Simulation summary

HSE06 on r²SCAN geometries run on a-InGaZnO (In:Ga:Zn = 4:2:3), Zn atom (bonded to 4 O; 3.52 Å from the defect) at an O vacancy holding one H (charge -1; as H on metal; the missing O was bonded to 2 In and 2 Ga; nearest metals In at 1.5 Å, Zn at 1.7 Å, In at 2.3 Å, Ga at 2.8 Å and Ga at 3.7 Å) (remark: such values missed their lab check; a learned potential made the glass; metals trap two of the electrons, and in HSE06 such forms are almost never as stable as charge +1) finished: ⁶⁷Zn quadrupolar coupling constant C_Q = -22.3 MHz
r²SCAN run on N-substituted o-HfO₂ (Pca2₁, polar) with N on 3.12% of anion sites and compensating vacancies on 1.56% of O sites, (111) film at -2% biaxial strain, Hf32O61N2 cell, single domain, axis 1 the long one and 3 along the polarization as counted from fluorite (remark: not checked against measurements) finished: piezoelectric strain coefficient d33,f of a clamped thin film, normal to the film plane = -2.41 pm/V
harmonic transition-state theory on RPBE//rev-vdW-DF2 run on the reaction CH3CCHN(CH3)CH3* → CH3CCN(CH3)CH3* + H* on Al/Ni-terminated NiAl(110) finished: 200 °C forward rate constant, log10(k/s⁻¹) = 7.3, 300 °C forward rate constant, log10(k/s⁻¹) = 8.4, 400 °C forward rate constant, log10(k/s⁻¹) = 9.2, log10(k_rev/s⁻¹) at 300 °C, per site at unit coverages = 6.5
r²SCAN+rVV10 run on OH-terminated amorphous HfO₂ (6.7 OH nm⁻²), reaction O-H* + Hf(NMe2)4 → O-Hf(NMe2)3* + HNMe2 (Hf(NMe2)4 = tetrakis(dimethylamido)hafnium) at a full inhibitor layer of 2,2,6,6-tetramethyl-3,5-heptanedione (enol) (bound by Hthd + OH* → C11H19O2* + H2O; 1.7 per nm²), 1.19 nm² cell (remark: a surface atom is drawn up, over an unknown barrier; an unconfirmed saddle; one patch of a glass that a learned potential made) finished: reacting H–N bond distance at the saddle point = 1.40 Å, reacting Hf–O bond distance at the saddle point = 2.33 Å, reacting O–H bond distance at the saddle point = 1.12 Å, reacting Hf–N bond distance at the saddle point = 2.24 Å
HSE06 + transition-state theory with r²SCAN prefactors run on amorphous In₂O₃ with an O vacancy, 180-atom sample no. 7 (remark: a learned potential made the glass; not checked against measurements; corrected for the glass's own relaxation) finished: log10 diffusion coefficient (cm²/s) of the defect with charge +2 at T = 100 °C = -22.0, log10 diffusion coefficient (cm²/s) of the defect with charge +2 at T = 200 °C = -17.4, log10 diffusion coefficient (cm²/s) of the defect with charge +2 at T = 300 °C = -14.3, log10 diffusion coefficient (cm²/s) of the defect with charge +2 at T = 400 °C = -12.1
LAK on r²SCAN geometries run on a-InGaZnO (In:Ga:Zn = 5:1:3), O atom (bonded to 2 In and 1 Zn; to 1 In and 2 Zn without the defect; 2.85 Å from the defect) at interstitial H (charge -1; as a hydroxyl; nearest metals Zn at 2.4 Å, In at 2.6 Å, Zn at 2.6 Å, In at 2.7 Å and Zn at 2.9 Å) (remark: such values missed their lab check; a learned potential made the glass; it may ionize in a larger cell; metals trap two of the electrons, and in HSE06 such forms are almost never as stable as charge +1; includes a lasting rearrangement of the glass) finished: ¹⁷O quadrupolar coupling constant C_Q = -3.68 MHz
HSE run on nitrogen substituting for oxygen in amorphous InGaZnO₄ generated with a cooling rate of 270 K/ps, at an O site originally bonded to Ga at 1.88 Å, In at 2.08 Å, Zn at 2.28 Å, In at 2.36 Å, Fermi level at the conduction band minimum, against ½N2 and ½O2 (remark: a learned potential made the glass; not checked against measurements, and a related check on crystals missed; one site in one model; includes a lasting rearrangement of the glass) finished: E_f (q = +1) = 5.93 eV
PBEsol ΔSCF on r²SCAN+rVV10 geometries run on amorphous Al₂O₃ with a surface OH density of 7.2 nm⁻², N atom (bonded to 3 C, and to Al of the surface) of intact adsorbed NMe3, coverage 0.90 per nm² (remark: not checked against measurements; one small patch, and a learned potential made the glass; the surface is metastable, as it has a lower form) finished: core-level N 1s binding-energy shift (relative to N bonded to 3 C in gaseous NMe3) = 0.93 eV
r²SCAN run on zinc-blende gallium monoarsenide, interstitial Ti (Tiᵢ), in its lowest form at each charge finished: ΔV_rel (q = +1, E_F = E_V) = 13.6 Å3, relaxation volume in charge state +1 with the Fermi level at the conduction band minimum = 31.3 Å3, formation energy shift per percent of tensile biaxial (001) strain, q = +1, at E_F = E_V = -70 meV/%, first derivative of the defect formation energy with respect to tensile strain, [110] uniaxial stress, q = +1, Fermi level pinned at the top of the valence band = -35 meV/%
HSE run on oxygen interstitial (O_i) in amorphous In-Zn oxide with In:Zn = 2:1, at a site where it rests at charge 0 as a peroxide ion, with O bonded to Zn at 2.03 Å, In at 2.18 Å, Zn at 2.44 Å, and O bonded to Zn at 2.09 Å, In at 2.28 Å, In at 2.56 Å (remark: a learned potential made the glass; not checked against measurements, and a related check on crystals missed; a single hole may be bound too weakly; one site in one model) finished: effective correlation energy U = -0.87 eV
rev-vdW-DF2//r²SCAN+rVV10 run on Si(100)(2×1)-H, one H atop each dimer atom, etch step (*Si)2(*SiH)SiF + HF(g) + HF(g) → (*Si)2SiF2 + *SiH2 + HF(g) (HF breaking the Si-Si dimer bond, with a second HF as the proton's relay), 1.18 nm² cell (remark: not checked against measurements; other bonds change too; the product probably lies well above its usual form) finished: E_rxn, isolated reactants to isolated products = 0.38 eV
r²SCAN run on asymmetric coincidence-site-lattice boundary Σ23 (5 -14 3)/(-5 -13 6) in bcc Mo, misoriented by 40.5°, with interstitial C, site ranked 69 of 82 from the most stable by a learned potential, 0.66 solute atoms per nm² (remark: not checked against measurements) finished: E_seg relative to the most stable site in bulk Mo (negative if bound) = -0.17 eV
r²SCAN+rVV10 run on clean Ge(001)-2×1, reaction PH3(g) → PH2* + H* (dissociative adsorption; PH2 goes to the Ge atom and H to the Sn atom) at the two atoms of one dimer (bare Ge and bare Sn), 2.56 nm² cell finished: TS distance between the P and Ge atoms that become bonded = 2.35 Å, TS distance between the H and Sn atoms that become bonded = 2.04 Å, TS bond length of the P–H bond that is cleaved = 1.72 Å, lower bound on the TS imaginary frequency = 826 cm⁻¹
HSE06 on r²SCAN+rVV10 geometries run on zb-GaN:Y with Y on 50% of cation sites, stress-free, one quasi-random Ga24Y24N48 cell (remark: not checked against measurements) finished: ΔE_v relative to wurtzite (anion alignment) = -0.05 eV, CBM relative to wurtzite CBM (aligned at the anions) = -0.18 eV
RPBE + defect scattering theory run on ZrSi2 in Cmcm, Si vacancy, the 4c Si site whose nearest neighbor is Si at 2.39 Å (remark: not checked against measurements; may not be converged with the cell's size) finished: orientationally averaged specific residual resistivity (dilute limit) = 31.9 μΩ cm per at.%
r²SCAN run on wurtzite-type GaN with magnesium substituted on 25% and niobium on 12.5% of the cation sites, stress-free, one quasi-random Ga30Mg12Nb6N48 cell, single domain (remark: the same calculation in r2SCAN+rVV10 missed its lab check) finished: piezo coefficient d33 = 6.5 pm/V, piezo coefficient d31 = -2.6 pm/V, piezo coefficient d15 = -2.9 pm/V, d33,f piezo coefficient of a clamped thin film (c-axis direction) = 4.58 pm/V
rev-vdW-DF2 run on Rh(PF₃)₃ adsorbed on Si-terminated MnP-type RhSi(011) (axes b < a < c) finished: net Bader charge of the adsorbate = -0.31 e, ΔΦ upon adsorption (1 adsorbate per 1.58 nm²) = 0.21 eV, ω_max of the adsorbate (harmonic) = 857 cm⁻¹
vdW-DF2 run on CF adsorbate on the clean (111) surface of copper, coverage 1.14 per nm², intact (remark: the same calculation in r2SCAN+rVV10 missed its lab check) finished: adsorption energy, negative when adsorption is favourable = -2.61 eV
harmonic transition-state theory on optB88-vdW//rev-vdW-DF2 run on bond scission of adsorbed Ru(C₂H₅) that gives Ru(C₂H₄)* and H* on ruthenium (0001) (remark: the same calculation in rev-vdW-DF2 missed its lab check on barriers; the barrier may be too low, as DFT didn't follow the whole path) finished: 200 °C forward rate constant, log10(k/s⁻¹) = 11.5, 300 °C forward rate constant, log10(k/s⁻¹) = 11.8, 400 °C forward rate constant, log10(k/s⁻¹) = 11.9, log10(k_rev/s⁻¹) at 300 °C, per site at unit coverages = 10.0
DD-r²SCAN run on cubic boron monoarsenide, B-site Si (Si_{B}), in its lowest form at each charge (remark: not checked against measurements) finished: isotropic elastic dipole in charge state +1 with the Fermi level at the VBM (positive for lattice expansion) = 12.7 eV
ωB97M-V//ωB97X-D3(BJ) run on reaction CoH(CO)₃(g) → CoH(CO)₂(g) + CO(g) (remark: not checked against measurements; unsure, as CCSD(T) disagrees; the double hybrid and the other functionals disagree) finished: 0 K bond dissociation energy = 1.11 eV
r²SCAN run on a-InGaZnO (In:Ga:Zn = 3:2:1), In atom (bonded to 6 O; 3.74 Å from the defect) at an O vacancy (charge +2; the missing O was bonded to 2 In and 2 Ga; nearest metals In at 2.2 Å, Ga at 2.2 Å, Ga at 2.3 Å, In at 2.4 Å and In at 3.0 Å) (remark: such values missed their lab check, which had only other elements; a learned potential made the glass; includes a lasting rearrangement of the glass) finished: indium-115 quadrupolar coupling C_Q = 300 MHz, electric-field-gradient (EFG) asymmetry η = 0.78
ωB97X-D3(BJ) run on gaseous Ti(SH)4⁻, doublet, anion of: tetrakis(sulfanyl)titanium finished: distance between the central Ti atom and a coordinating S atom = 2.356 Å, smallest S–Ti–S valence angle = 106 °, largest sulfur–titanium–sulfur bond angle = 112 °
RPBE//rev-vdW-DF2 run on CHCCH(ads) → CHC(ads) + CH(ads) on mixed-terminated (N/Ti) TiN(100) (remark: not checked against measurements) finished: reaction energy relative to isolated adsorbed species, without coadsorbate interactions = 1.24 eV